DFT results

r2SCAN meta-GGA gives Sn₂Hf₄N₃ in P-3m1 a volume of 15.3 Å³ per atom.